Calculated properties

At the ωB97M-V/SMD//B3LYP-D4 with no outer waters level, the aqueous conversion of [MnCl2(H2O)4] (octahedral, sextet) to [MnCl2(H2O)3] (trigonal bipyramidal, sextet) (balanced by liquid water) (remark: not checked against measurements) shows a standard ΔG at 25 °C of 1.2 kJ/mol.
At the ωB97M-V/SMD//B3LYP-D4 with no outer waters level, the aqueous conversion of [Ge(C3H2O4)2(H2O)2] (octahedral, singlet, ligand bound by 4 carboxyl O) to [Ge(C3H3O4)2(OH)2(H2O)] (trigonal bipyramidal, singlet, ligand bound by 2 carboxyl O, protonated at carboxyl O ×2) (balanced by liquid water; ligand, in any protonation state: malonate) (remark: not checked against measurements) shows a standard ΔG at 25 °C of 18.5 kJ/mol.
According to ωB97M-V/SMD//B3LYP-D4 with no outer waters, the aqueous conversion of [CeF3(H2O)3] (distorted octahedral, doublet) to [CeF3(H2O)4] (pentagonal bipyramidal, doublet) (balanced by liquid water) (remark: not checked against measurements) has a standard ΔG at 25 °C of 4.1 kJ/mol.
At the ωB97M-V/SMD//B3LYP-D4 with no outer waters level, the aqueous conversion of H3P2O7⁻ (singlet, protonated at phosphoryl O ×3) to H3P2O7⁻ (singlet, closed by a hydrogen bond from an acidic OH to another of its oxygens, protonated at phosphoryl O ×3) (ligand, in any protonation state: pyrophosphate) (remark: not checked against measurements) shows a standard ΔG at 25 °C of -11.1 kJ/mol.
According to r2SCAN-D4/SMD//B3LYP-D4 with no outer waters, the aqueous conversion of [HfF3(OH)2(H2O)]⁻ (octahedral, singlet) to [HfF3(OH)2(H2O)2]⁻ (pentagonal bipyramidal, singlet) (balanced by liquid water) (remark: not checked against measurements) has a standard ΔG at 25 °C of 27.0 kJ/mol.
At the LC-ωPBE-D3(BJ)/SMD//B3LYP-D4 with no outer waters level, the aqueous conversion of [Ga(C4H5O6)(H2O)5]²⁺ (octahedral, singlet, ligand bound by 1 carboxyl O, protonated at alcohol O ×2 and carboxyl O) to [Ga(C4H5O6)(H2O)4]²⁺ (octahedral, singlet, ligand bound by 1 alcohol OH and 1 carboxyl O, protonated at alcohol O, carboxyl O and coordinated alcohol O) (balanced by liquid water; ligand, in any protonation state: L-tartrate) (remark: not checked against measurements) shows a standard ΔG at 25 °C of 1.6 kJ/mol.
According to PBE0-D3(BJ)/SMD//B3LYP-D4 with no outer waters, the aqueous conversion of [MoO2(OH)2(H2O)] (distorted trigonal bipyramidal, singlet) to [MoO2(OH)2(H2O)2] (octahedral, singlet) (balanced by liquid water) (remark: not checked against measurements) has a standard ΔG at 25 °C of 14.3 kJ/mol.
According to ωB97M-V/SMD//B3LYP-D4 with no outer waters, the aqueous conversion of [Sn(H3SiO4)(H2O)4]⁺ (roughly square pyramidal, singlet, ligand bound by 1 O, protonated at O ×3) to [Sn(H3SiO4)(H2O)3]⁺ (seesaw, singlet, ligand bound by 1 O, protonated at O ×3) (balanced by liquid water; ligand, in any protonation state: silicate) (remark: not checked against measurements) has a standard ΔG at 25 °C of -11.9 kJ/mol.
At the r2SCAN-D4/SMD//B3LYP-D4 with no outer waters level, the aqueous conversion of [LaCl(OH)(H2O)7]⁺ (capped square antiprismatic, singlet) to [LaCl(OH)(H2O)5]⁺ (pentagonal bipyramidal, singlet) (balanced by liquid water) (remark: not checked against measurements) shows a standard ΔG at 25 °C of -4.5 kJ/mol.
At the ωB97M-V/SMD//B3LYP-D4 with 12 explicit outer waters and a learned potential's vibrations level, the aqueous conversion of [Cd(C3H4N2)(H2O)5]²⁺ (octahedral, singlet, ligand bound by 1 ring N, protonated at ring N) to [Cd(C3H4N2)(H2O)6]²⁺ (pentagonal bipyramidal, singlet, ligand bound by 1 ring N, protonated at ring N) (balanced by liquid water; ligand, in any protonation state: pyrazole) (remark: not checked against measurements; unsure by about 10 kJ/mol) shows a standard ΔG at 25 °C of 14.0 kJ/mol.
At the PBE0-D3(BJ)/SMD//B3LYP-D4 with no outer waters level, the aqueous conversion of [Zn(C2H7O7P2)(H2O)4]⁺ (octahedral, singlet, ligand bound by 2 phosphoryl O, protonated at alcohol O and phosphoryl O ×3) to [Zn(C2H7O7P2)(H2O)4]⁺ (octahedral, singlet, ligand bound by 1 alcohol OH and 1 phosphoryl O, protonated at coordinated alcohol O and phosphoryl O ×3) (ligand, in any protonation state: 1-hydroxyethane-1,1-diphosphonate) (remark: not checked against measurements) shows a standard ΔG at 25 °C of -2.4 kJ/mol.
At the ωB97M-V/SMD//B3LYP-D4 with no outer waters level, the aqueous conversion of [Y(HO2)(H2O)6]²⁺ (distorted dodecahedral, singlet, ligand bound by 1 O and 1 OH, protonated at coordinated O) to [Y(HO2)(H2O)7]²⁺ (dodecahedral, singlet, ligand bound by 1 O, protonated at O) (balanced by liquid water; ligand, in any protonation state: peroxide) (remark: not checked against measurements) shows a standard ΔG at 25 °C of 13.9 kJ/mol.